DFT results

At the TM level, the (110) surface of In2AsSb (space group Pmc21) (7.7 Å film) shows an ionization potential of 4.8 eV.
At the rVV10 level, the Gd_Ta defect in 2H-TaS2 (with 25% gadolinium) shows a length of lattice vector a of 3.436 Å, a lattice parameter c of 12.26 Å, a ⟨d⟩ from the doped site to its 6 NNs of 2.704 Å and a change in average atomic volume of 5.352 %.
At the DD-r²SCANH level, the As_O defect (2-fold site) in palmierite-type Ba3Nb2O8 (sublattice concentration 1/16) shows a computed maximum gap around the Fermi energy of 2.708 eV, a total spin magnetic moment of the cell of 1 μ_B and a maximum atom-resolved spin moment of 0.373 μ_B.
According to PBEsol+DMFT, monoclinic Fe2Pt2Ni7 (space group C2/m) has a largest screened d-shell local moment in the paramagnetic phase of 2.455 μ_B and a largest unscreened (instantaneous) d-shell local moment of 2.717 μ_B.
According to DFT (PBEsol), Sn substituting for Ga in MnCu2Ga (space group P4/mmm) (1 in 8) has a substitution energy E_sub of 0.6 eV.
According to HSE12s, a (010) slab of monoclinic SbAlTe3 (space group P21/m) (slab thickness = 6.1 Å) has an ionization potential of 5.8 eV.
According to hybrid DFT (HSE06), a (001) slab of monoclinic Mg5In2Sn2 (space group C2/m) (slab thickness = 18.5 Å) has an electronic density of states near the Fermi level (within about 0.2 eV) of 0.317 states/eV per atom.
According to DFT (PBEsol), a (100)-oriented slab of ThPd2Ge2 (~8 Å thick) has an electronic density of states near the Fermi level (within about 0.2 eV) of 0.756 states/eV per atom.
According to DFT (PBEsol), the (010) surface of Ta2Nb3Ru (space group Cmmm) (20.4 Å film) has a surface energy per unit area of 2.6 J m⁻².
At the BEEF-vdW level, an isolated sheet of monoclinic InBr3 (space group C2/m) (1-layer) shows a cleaving energy of 0.1 J m⁻².
According to DFT (r2SCAN), a (10-11) slab of hexagonal LiCo6Ge6 (space group P6/mmm) (slab thickness = 3.7 Å) has a vacuum work function of 4.7 eV.
According to DFT (PBEsol), a neutral In-on-Co antisite in Co4InSe8 (space group F-43m) (26-atom cell) has an electronic density of states near the Fermi level (within about 0.4 eV) of 0.616 states/eV per atom.
At the hybrid DFT (HSE06) level, the V_La[0] defect (16-fold site) in cubic La5Ru3Al2 (space group I213) (supercell of 40 atoms) shows a computed HOMO-LUMO energy gap ΔEHL of 0.000 eV.
At the PET-OMat-S (machine-learned potential) level, a (110) slab of tetragonal Cs5AgBr4 (space group I4/mmm) (slab thickness = 10.8 Å) shows a surface energy per unit area of 0.1 J m⁻².
According to DFT (r2SCAN), a (100) slab of tetragonal W4Mn (space group I4/m) (slab thickness = 10.3 Å) has a surface energy per unit area of 3.4 J m⁻².
According to HSE12, the Pb_Sn defect (site 5 of 7) in monoclinic Ni6Sn7Bi (space group Pm) (sublattice concentration 1/14) has an electronic density of states near the Fermi level (within about 0.4 eV) of 0.280 states/eV per atom.